- Ir4Cu2Ga9 intermetallic [P31m], species: Fe: DFT-r2SCAN energy released on reaction with solid Fe 0.06 eV per Fe atom, weight gain in the first step of iron uptake 3.7 %